According to GGA-PBEsol, monoclinic Ba4Zn2Sb3P (No. 8) has a calculated minimum direct energy gap of 0.461 eV.

At the r2SCAN0 level, γ-CsPbI3 (-2.4% uniaxial strain along [100], other dimensions held) shows a calculated minimum direct energy gap of 4.183 eV.

According to rVV10, triclinic SbP3O4F4 (No. 1) has a calculated minimum direct energy gap of 3.271 eV.

According to PBEsol0, rhombohedral Y4InAl2N7 (No. 160) (on the lattice of Sc4InAl2N7) has a calculated minimum direct energy gap of 2.610 eV.